| Formula | Space group | System | Method | Remark | Result |
|---|---|---|---|---|---|
| monoclinic Bi1 La1 Li2 Se4 | P2/m | - | rSCAN | doubtful: it includes the strain energy of another functional's geometry | formation energy -1.38 eV/atom |
| tetragonal Co2 Cr1 Se4 | P-42m | - | rVV10 | - | volume 21.7 Å³/atom |
| trigonal Bi1 O6 Sb1 Sr1 | P312 | uniaxial ε_[11-20] = +3%, ε⊥ = 0 | r²SCAN | without LO-TO splitting | highest zone-center phonon frequency 626 cm-1 |
| rhombohedral Al1 Ce1 La1 O6 Ti1 | R3 | - | PBEsol | - | net magnetic moment 0.20 μB/atom |